Calculated properties

## Tl$_{2}$MnVF$_{6}$ (space group Fm$\bar{3}$m)
r2SCAN+U results
convex hull distance ΔE$_{hull}$: 2 meV/atom
volumetric mass density: 6.96 g/cm3
SOC-corrected formation energy: -2.553 eV per atom

## Rb2LiGaAs2 (space group Ibam)
r2SCAN+rVV10 results
unsigned quadrupole coupling constant (QCC) of Li: 0.116 MHz
highest nuclear quadrupole resonance frequency of lithium: 0.060 MHz
gallium electric field gradient (V$_{zz}$): 0.73 ×10²¹ V/m²
Ga quadrupolar asymmetry parameter η$_{Q}$: 0.76
unsigned quadrupole coupling constant (QCC) of Ga: 3.00 MHz
highest nuclear quadrupole resonance frequency of gallium: 1.64 MHz

## TaAgAl (space group P2$_{1}$/m)
r2SCAN results
free-carrier plasma frequency: 4.38 eV
rms band velocity at the Fermi level: 5.16 ×10⁵ m/s
product of resistivity and mean free path: 14.0 ×10⁻¹⁶ Ω m²
minimum plasma frequency: 3.87 eV
plasma frequency along the direction where it is highest: 5.08 eV
ρλ product along the best axis: 10.6 ×10⁻¹⁶ Ω m²

## ZrCoNiAl (space group F$\bar{4}$3m)
HSE06 results
theoretical band gap: 0.00 eV

## Fe$_{2}$GaAl (space group I4/mmm)
r2SCAN results
unscreened Drude plasma energy: 4.52 eV
lowest principal unscreened plasma frequency: 3.61 eV
energy of the lowest plasmon mode: 17.84 eV
α$_{s}$ (opaque sample): 47 %
luminous transmittance of a 10 nm thick film: 30 %
hyperbolic bandwidth: 0.00 eV

## CaYCu$_{4}$Si$_{4}$ (space group P4/mmm)
r2SCAN results
mean net atomic charge of Ca from Bader analysis: 1.37 e
mean net atomic charge of Y from Bader analysis: 1.71 e
mean net atomic charge of Cu from Bader analysis: -0.30 e
mean net atomic charge of Si from Bader analysis: -0.47 e

## KLiHgBr4 (space group P21/m)
r2SCAN+rVV10 results
Li–Br nearest-neighbor distance: 2.47 Å
Hg–Br nearest-neighbor distance: 2.55 Å
K–Br nearest-neighbor distance: 3.31 Å

## CoGeAsO$_{6}$ (space group C2/c)
r2SCAN+U results
electron effective mass m*: 6.70 mₑ

## CaY$_{3}$Bi$_{4}$ (space group P2/c)
r2SCAN+rVV10 results
free-carrier plasma frequency: 2.73 eV
rms band velocity at the Fermi level: 5.42 ×10⁵ m/s
product of resistivity and mean free path: 38.9 ×10⁻¹⁶ Ω m²
minimum plasma frequency: 2.38 eV
plasma frequency along the direction where it is highest: 2.98 eV
ρλ product along the best axis: 33.0 ×10⁻¹⁶ Ω m²

## Ni$_{5}$PdCu$_{6}$ (space group Immm)
r2SCAN results
maximum sphere-projected spin moment: 0.49 μB

## Pb(PF6)F (space group P-1)
r2SCAN+rVV10 results
average volume per atom: 12.1 Å3/atom

## Ti3Ga2Sn (space group Cmmm)
r2SCAN results
gallium electric field gradient (V$_{zz}$): -9.09 ×10²¹ V/m²
Ga quadrupolar asymmetry parameter η$_{Q}$: 0.01
unsigned quadrupole coupling constant (QCC) of Ga: 37.6 MHz
highest nuclear quadrupole resonance frequency of gallium: 18.8 MHz
tin electric field gradient (V$_{zz}$): -16.8 ×10²¹ V/m²
Sn quadrupolar asymmetry parameter η$_{Q}$: 0.13